Calculated properties

Within PBEsol, monoclinic ordered HgSe₀.₅S₀.₅ [Cm] is found to have a K0 of 55 GPa.
trigonal V₁₀Ge₇ [P3̄1m] was studied in PBEsol, where its K0 equals 185 GPa.
orthorhombic Ta₂CoSi₂ [Immm] was studied in r²SCAN, where its K0 equals 241 GPa.
MnPd3PtZn3 [Pmmm] was studied in PBEsol, where its K0 equals 173 GPa.
tetragonal In₃BiTe₄ [I4/mmm] was studied in PBEsol, where its K0 equals 45 GPa.
Within PBEsol, Sn3GeSi9C [Cm] is found to have a K0 of 79 GPa.
Within PET-OMat-S (machine-learned potential), orthorhombic MoPt₆Ni₅ [Immm] is found to have a K0 of 221 GPa.
tetragonal CaCu₂GeSe₄ [I4̄2m] was studied in PET-MAD-S 1.6 (machine-learned potential), where its K0 equals 52 GPa.
CaRu2S6 [P-31m] was studied in SevenNet-0 (machine-learned potential), where its K0 equals 84 GPa.
Within PET-OMAD-S (machine-learned potential), orthorhombic GaAl₂PAs₂ [Immm] is found to have a K0 of 93 GPa.
monoclinic W₄Mo₃ [C2/m] was studied in EAM (force field), where its K0 equals 292 GPa.
Within rVV10, Bi2I5Br [P1] is found to have a K0 of 14 GPa.
triclinic RaI₃Br [P1] was studied in PET-MAD-S 1.6 (machine-learned potential), where its K0 equals 10 GPa.
Within PBEsol, CaMg5Y4 [P4/mmm] is found to have a K0 of 39 GPa.
orthorhombic TiWGe₂Si₂ [F222] was studied in PBEsol, where its K0 equals 169 GPa.
Within GFN1-xTB (tight binding), hexagonal NbMo₃S₄Se₄ [P6̄m2] (remark: doubtful: it relaxed to a cell whose proportions differ from the given one's by over 8%) is found to have a K0 of 50 GPa.
Within SevenNet-l3i5 (machine-learned potential), monoclinic ordered Sn₀.₅GeSi₀.₅Pb [Cm] (remark: doubtful: it relaxed to a cell whose proportions differ from the given one's by over 8%) is found to have a K0 of 48 GPa.
orthorhombic Ca₂Ni₆Cu₃Ag [Imm2] was studied in PET-OMat-S (machine-learned potential), where its K0 equals 111 GPa.
tetragonal Ti₄VGe₃ [I4/mcm] was studied in PET-OMAD-S (machine-learned potential), where its K0 equals 141 GPa.
Zr4NbC5 [I4/mmm] was studied in PET-OMat-S (machine-learned potential), where its K0 equals 227 GPa.
rhombohedral Ru₃PtGa₄ [R3̄m] was studied in PBEsol, where its K0 equals 222 GPa.
Within PBEsol, Mg4AgGa5 [P4/mmm] is found to have a K0 of 54 GPa.
monoclinic Pd₂NiAu₃Sn₆ [C2/m] was studied in MACE-MPA-0 (machine-learned potential), where its K0 equals 85 GPa.
Within PET-OMat-S (machine-learned potential), orthorhombic AgGaSTe [I2₁2₁2₁] is found to have a K0 of 44 GPa.
monoclinic ordered Sn₀.₅Ge₀.₅S₀.₅Se₁.₅ [P2₁/m] was studied in MACE-MPA-0+D3(BJ) (machine-learned potential), where its K0 equals 32 GPa.
Within PET-MAD-S 1.6 (machine-learned potential), monoclinic Ti₁₀B₅CSi₄ [Pm] is found to have a K0 of 150 GPa.
Within PET-OMat-S (machine-learned potential), monoclinic La₆SbBi₅ [C2/m] is found to have a K0 of 47 GPa.
Within MACE-MPA-0 (machine-learned potential), monoclinic RhTaO₄ [P2/c] is found to have a K0 of 191 GPa.
orthorhombic Hf₂CrN₃ [Immm] was studied in PBEsol, where its K0 equals 263 GPa.
CuSnBiSe3 [P21/m] was studied in PBEsol, where its K0 equals 40 GPa.
Within PBEsol, HfZrIr4 [F-43m] is found to have a K0 of 275 GPa.
Within SevenNet-l3i5 (machine-learned potential), cubic PdRh₂Se₄ [Fd3̄m] is found to have a K0 of 83 GPa.